First-principles data

Task: estimate the r2SCAN result for FeRhPtZn in F-43m.
Answer: plasma frequency 4.88 eV, Fermi velocity v_F (rms) 3.86 ×10⁵ m/s, ρ_0 × λ 12.4 ×10⁻¹⁶ Ω m² and transport spin polarization 69 %

Q: What does r2SCAN give for ordered Ge0.4375Si0.5625 in P1?
A: The bandgap pressure coefficient α_P is -16.2 meV/GPa, the calculated volumetric deformation potential of the energy gap is 1.39 eV, the calculated volume deformation potential of the minimum direct band gap is 1.05 eV and the bulk modulus (K) is 86.0 GPa.